Calculated properties

YSc3In2N6 (space group P-3m1), Ge substituting for In, 1 in 8
functional: r2SCAN+SOC
calculated largest energy gap near the Fermi level: 1.246 eV
calculated energy separation between the highest filled and lowest empty states: 0.000 eV

BaLa3Sr4Zn2 (space group Amm2)
functional: SevenNet-l3i5 (machine-learned potential)
isotropic shear modulus μ (Hill approximation): 10.46 GPa
VRH Young's modulus: 26.44 GPa
ω_max(Γ) of the simulation cell: 119.7 cm^-1
mixing enthalpy with respect to I4/mmm Ba2Sr2Zn and I4/mmm La2Sr2Zn: 12.78 meV atom⁻¹
Poisson's ratio (Voigt–Reuss–Hill average): 0.263
polycrystalline longitudinal elastic wave velocity v_l: 2.793 km s⁻¹

Y2HfGa2 (space group P4/mbm), (100)-oriented surface, slab thickness = 18.2 Å
functional: r2SCAN+SOC
E_vac − E_F: 3.17 eV

CrSnO4 (space group I-4m2), (100)-oriented surface, slab thickness = 3.8 Å
functional: DFT (r2SCAN)
maximum site-projected spin moment: 1.655 Bohr magnetons

Nb3Te4 (space group P63/m), selenium dopant on a tellurium site (6-fold site), on 1 of 16 sublattice sites
functional: DFT-PBEsol
density of states within about 0.4 eV of the Fermi energy: 0.416 states/eV per atom

ordered Sn0.75Ge0.25Se (space group Pm)
functional: hybrid DFT (HSE06)
calculated largest energy gap near the Fermi level: 1.031 eV
calculated energy separation between the highest filled and lowest empty states: 1.031 eV

Ba2NiB2O6 (space group C2/m), (010)-oriented surface, slab thickness = 7.9 Å
functional: DFT-PBEsol
specific surface energy: 0.89 J/m²

ordered In0.5Ga0.5N (space group Amm2), neutral nitrogen vacancy (site 3 of 5), 32-atom supercell, referenced to the pure elements
functional: r2SCAN+D4
defect formation enthalpy ΔH_f: 1.96 eV

CaRhAl5 (space group P4/mmm), gallium dopant on an aluminum site (12-fold site), on 1 of 20 sublattice sites
functional: SOGGA11
remark: doubtful
density of states within about 0.4 eV of the Fermi energy: 0.358 states/eV per atom

ScIrAu2 (space group P4/mmm), neutral hydrogen at an interstitial site, 32-atom supercell, referenced to the pure elements
functional: hybrid DFT (HSE06)
remark: doubtful: it includes the strain energy of another functional's geometry
defect formation enthalpy ΔH_f: 0.76 eV

AlIn5P2As3Sb (space group Pm)
functional: DFT (r2SCAN)
K_0: 61 GPa

Ti2AlN (space group P63/mmc), cobalt dopant on a titanium site, on 1 of 16 sublattice sites
functional: DFT (LDA)
density of states within about 0.4 eV of the Fermi energy: 0.494 states/eV per atom
degree of spin polarisation around E_F: -2.28 %
total spin moment m_s of the cell: 1.409 Bohr magnetons
maximum site-projected spin moment: 0.974 Bohr magnetons

W2Se3Te (space group P-6m2), As substituting for Se (site 3 of 3), 1 in 18
functional: r2SCAN+D3(BJ)
calculated energy separation between the highest filled and lowest empty states: 0.000 eV

Ta10Nb3 (space group P-1)
functional: PET-OMat-S (machine-learned potential)
K_0: 183 GPa

CrRh2 (space group P63/mmc), (0001)-oriented surface, slab thickness = 19.1 Å
functional: DFT (r2SCAN)
specific surface energy: 1.49 J/m²

SrIrSi (space group P213)
functional: DFT (r2SCAN)
cell length a: 6.480 angstrom

ordered Hf0.75Zr0.25Fe (space group P4/mmm), (110)-oriented surface, slab thickness = 4.4 Å
functional: DFT (r2SCAN)
E_vac − E_F: 3.84 eV

CaTi2O4 (space group Cmcm), barium dopant on a calcium site, with 25% barium
functional: DFT-PBEsol
density of states within about 0.4 eV of the Fermi energy: 0.418 states/eV per atom

CuPtF6 (space group P-31c), neutral copper interstitial, 48-atom supercell
functional: DFT (r2SCAN)
maximum atomic displacement in the host lattice: 0.227 angstrom

BaAuSbSe3 (space group P21/m)
functional: r2SCAN+SOC
density of states within about 0.4 eV of the Fermi energy: 0.106 states/eV per atom

BaPdCu5P2 (space group P4/mmm)
functional: WC
density of states within about 0.4 eV of the Fermi energy: 0.347 states/eV per atom

NiC2N2Se2 (space group C2/m)
functional: hybrid DFT (HSE06)
calculated band-gap energy: 2.23 eV

VMo2TaS8 (space group Pmm2), indium dopant on a molybdenum site (site 2 of 2), on 1 of 4 sublattice sites
functional: hybrid DFT (HSE06)
remark: doubtful: it includes the strain energy of another functional's geometry
substitutional energy: 4.31 eV

delta-AuSn, nickel dopant on a gold site, on 1 of 16 sublattice sites
functional: HSEsol
remark: doubtful
density of states within about 0.4 eV of the Fermi energy: 0.262 states/eV per atom